crystal & symmetry & case & method & remark & result \\
\hline
cyclo[CCCH2CHCHCHCHCH] adsorbed on Al/Cu-terminated θ-CuAl2(101) & - & - & r²SCAN+rVV10//rev-vdW-DF2 & the same calculation in rev-vdW-DF2 missed its lab check & formation energy referenced to gas-phase CH$_4$ and H$_2$ 10.36 eV \\
a-In-Ga-O (cation ratio In:Ga = 1:5) & - & O atom (bonded to 3 Ga; 3.07 Å from the defect) at interstitial H (charge -1; as a hydroxyl; nearest metals Ga at 2.3 Å, Ga at 2.7 Å, Ga at 2.7 Å, Ga at 2.7 Å and In at 2.8 Å) & LAK on r²SCAN geometries & such values missed their lab check; a learned potential made the glass; metals trap two of the electrons, and in HSE06 such forms are almost never as stable as charge +1; includes a lasting rearrangement of the glass & ¹⁷O quadrupolar coupling constant C_Q 5.12 MHz \\
Bi monomer at an A step (square microfacet) on Ti(0001) & - & - & GGA-PBEsol & the same calculation in r2SCAN+rVV10 missed its lab check on barriers & hop barrier on the terrace at the top of the step 0.028 eV; diffusion barrier for hopping along the lower step edge 0.202 eV; interlayer hopping barrier E$_a$, upper step edge → lower terrace 0.952 eV; saddle-point energy for hopping down the step relative to the terrace-diffusion saddle point 0.964 eV; E$_{ex}$ for descent of the step (from the upper edge) 0.080 eV; ES barrier for descent by exchange, E$_{saddle}$(step) − E$_{saddle}$(terrace) 0.092 eV \\
orthorhombic hafnium dioxide & Pca2$_1$ & defect pair of Hf-site Si and O-site C, charge -1, spin 1/2, on the O site with 4 Hf at a mean 2.18 Å, about C1 symmetry, nucleus: Hf with 6 O at 2.04 to 2.25 Å and 1 C at 2.32 Å, 2.32 Å from the atom with the most spin & PBEsol on HSE06 geometries & this charge is never the stable one; the electron may be partly the host's own & net spin within the atom's Voronoi cell 0.049 electrons \\
Al(N(CH3)2)2(acac) adsorbed on Al-terminated NiAl(100) & - & acac: acetylacetonate & rev-vdW-DF2 & this method missed its lab check on binding energies & ΔG$_{ads}$ (harmonic approximation, 200 °C, 10 Pa) -2.39 eV; ΔG$_{ads}$ (harmonic approximation, 300 °C, 10 Pa) -2.03 eV; ΔG$_{ads}$ (harmonic approximation, 400 °C, 10 Pa) -1.67 eV \\
amorphous phase of InGaZnO$_4$ (3 K/ps quench) & - & O atom (of a hydroxyl; neighbours Ga at 1.90 Å (which has 4 O), Zn at 2.03 Å (4 O), Zn at 2.15 Å (5 O); H at 1.022 Å; 1.02 Å from the defect) at interstitial H (charge -1; as a hydroxyl; nearest metals Ga at 2.3 Å, Zn at 2.4 Å, Zn at 2.5 Å, Zn at 2.6 Å and In at 2.6 Å) & r²SCAN ΔSCF & a learned potential made the glass; it may ionize in a larger cell; metals trap two of the electrons, and in HSE06 such forms are almost never as stable as charge +1; without the cell's charged background, about 0.2 eV higher per unit of positive charge & ΔE$_B$(O 1s) with respect to the pristine-film O average 0.87 eV \\
Zn at the Σ13 (510)[001] STGB in fcc Cu & - & one solute atom per 0.98 nm² & GGA-PBEsol & only its sign in r2SCAN was checked against measurements & ΔW$_{sep}$ per solute atom (Rice-Wang), as-cleaved solute site, negative for embrittlement -0.05 eV \\
trigonal diniobium nitride & P$\bar{3}$1m & Ga diffusing by the vacancy mechanism, on Nb's site, paired with a vacancy of Nb & RPBE on r²SCAN geometries & the same calculation in r2SCAN missed its lab check & Q at fixed vacancy concentration 2.61 eV \\
amorphous oxide with a metal composition of In:Ga:Zn = 1:2:1 & - & Zn atom (neighbours O at 1.89, 1.97, 1.98 and 2.00 Å; nearest metal Zn at 2.66 Å), defect-free, quenched sample 7 & r²SCAN ΔSCF & not checked against measurements; a learned potential made the glass & ΔE$_B$(Zn 2p) with respect to the pristine-film Zn average 0.15 eV \\
cubic ordered In$_{0.25}$Al$_{0.75}$As & P$\bar{4}$3m & Al-site Nb, an ordered alloy & r²SCAN with HSE06 band edges & - & zero-phonon line energy E$_{ZPL}$ for capture of an electron by the defect with charge +1 1.34 eV; Franck–Condon relaxation energy on electron trapping by the +1 charge state 0.11 eV; 300 K emission peak width (FWHM) for capture of a CBM electron by the +1 charge state 0.18 eV \\
Ruddlesden-Popper Sr$_5$Ti$_4$O$_{13}$ in which La occupies 2 of the Sr sites and Sc occupies 2 of the Ti sites in each 2-formula-unit cell & - & lowest arrangement found, stress-free, space group P-1 & GGA-PBEsol & not checked against measurements & lowest Γ-point optical phonon frequency (44-atom cell, no LO-TO splitting) 39 1/cm; highest optical phonon frequency at q = 0 (44-atom cell, no non-analytical correction) 792 1/cm \\
MgZn7Se8 & F-43m & Cd on Mg's site, an ordered alloy, with the pure elements as reservoirs & rev-vdW-DF2 with HSE06 band edges & not checked against measurements & midgap formation energy 1.51 eV; lowest-formation-energy charge state at midgap 0.00 e \\
4H-SiC & P63mc & Mg on Si's site next to Ti on Si's site, 4H polytype, charge 0, spin 1, on the quasi-cubic site of Si and the quasi-cubic site of Si, about C1 symmetry, nucleus: Si with 4 C at 1.85 to 1.88 Å, 1.85 Å from the atom with the most spin & HSE & the ground state is unsure & net spin within the atom's Voronoi cell 0.000 electrons; local s-channel spin population (PAW-sphere projection) -0.003 electrons; local p-channel spin population (PAW-sphere projection) -0.006 electrons; atomic d spin population ρ$_d$ (PAW sphere) 0.009 electrons \\
a-Ga-Zn-O (cation ratio Ga:Zn = 1:1) & - & O atom (bonded to 1 Ga and 2 Zn; 2.71 Å from the defect) at an O vacancy with one H 2.2 Å away (charge -1; as H on metal; the missing O was bonded to 2 Ga and 2 Zn; the metals nearest to the vacant site are Ga at 1.4 Å, Ga at 1.6 Å, Zn at 2.1 Å, Zn at 2.6 Å and Zn at 2.7 Å) & r²SCAN & not checked against measurements; a learned potential made the glass; metals trap two of the electrons; without the cell's charged background, about 0.2 eV higher per unit of positive charge; with the core hole its sign may differ & initial-state ΔBE(O 1s) vs. the O mean in the defect-free film -0.33 eV; defect-induced initial-state shift in the O 1s binding energy of the same atom -0.08 eV \\
PtAl & P213 & free-standing 0.73 nm thick (100) film, 6 atomic layers, both faces Al/Pt-terminated and cut 0.92 Å above the next Al/Pt layer, with 4.2 Cl atoms/nm² adsorbed in an ordered layer on the top face, 300 K, current along the less conductive in-plane <100> axis & RPBE on rescaled r²SCAN geometries & not checked against measurements & ballistic conductance per unit width at E − E$_F$ = -0.2 eV 3.96 G₀/nm; ballistic conductance per unit width at E − E$_F$ = -0.1 eV 3.60 G₀/nm; ballistic conductance per unit width at E − E$_F$ = +0.1 eV 3.86 G₀/nm; ballistic conductance per unit width at E − E$_F$ = +0.2 eV 3.81 G₀/nm \\
amorphous Al$_2$O$_3$ film on amorphous InGa$_3$Zn$_2$O$_8$ & - & O atom (bonded to 1 H at 0.97 Å, 1 Zn at 2.01 Å and 1 Sn at 2.02 Å; bonded to the added H and Sn; 1.5 Å into the amorphous InGa3Zn2O8 from the interface) at Sn on Ga's site with added H (charge +2; 0.6 Å into the amorphous InGa3Zn2O8 from the interface) in a stack & HSE & one small model of the interface; includes a wider rearrangement of the stack; an unsure alignment & IAO partial charge on O in the ground state -0.90 e \\